Simulation summary

an isolated pair of neutral Na and Au atoms, lowest electronic state found, relative to the separate atoms by scalar-relativistic CCSD(T) (remark: not checked against measurements) → interaction energy at a separation of 0.5 Å 1305.8 eV, interaction energy at a separation of 0.6 Å 725.0 eV, interaction energy at a separation of 0.7 Å 428.1 eV, interaction energy at a separation of 0.8 Å 263.2 eV, interaction energy at a separation of 0.9 Å 166.4 eV, interaction energy at a separation of 1 Å 107.2 eV
Ni(CO)3 adsorbate on the NiAl(110) slab with mixed Al–Ni termination and a pre-existing adlayer of 5.3 Al(CH3) units per nm², A = 0.94 nm² by RPBE//rev-vdW-DF2 (remark: the same calculation in rev-vdW-DF2 missed its lab check on clean surfaces) → formation energy relative to Ni(s), CH4(g), H2O(g) and H2(g) 6.47 eV, ΔΔE_ads vs. clean surface (positive = weaker binding) 0.94 eV